DFT results

| Formula | Symmetry | Method | ΔH<sub>f</sub> [eV atom⁻¹] |
|---|---|---|---|
| BaSrTa<sub>2</sub>N<sub>2</sub>O<sub>4</sub> | I4mm | r²SCAN+D3(BJ)-ATM | -2.66 |